formula; symmetry; system; method; remark; result
InGaZnO4; P2/m; Mg on Zn's site next to interstitial F, Ga and Zn ordered in rows, charge 0, spin 1/2, about C1 symmetry, nucleus: Mg with 1 F at 1.88 Å and 5 O at 1.96 to 2.18 Å, part of the defect, 2.18 Å from the atom with the most spin; DD-PBE0 on HSE06 geometries; "a lower, rearranged state exists; the isotropic part lacks core polarization"; "isotropic ²⁵Mg hyperfine coupling a 0.89 MHz; axial ²⁵Mg hyperfine coupling b (A∥ = a + 2b) -0.41 MHz"
α-quartz SiO2; P3221; F on O's site next to P on Si's site, charge +1, spin 1/2, about C1 symmetry, nucleus: O with 2 Si at 1.62 Å, 2.77 Å from the atom with the most spin; PBEsol on HSE06 geometries; this charge is never the stable one; "isotropic ¹⁷O hyperfine coupling a -58.9 MHz; axial ¹⁷O hyperfine coupling b (A∥ = a + 2b) -11.9 MHz; quadrupole coupling eQVzz/h of ¹⁷O -4.81 MHz; net spin on the atom (in its Voronoi cell) 0.092 electrons"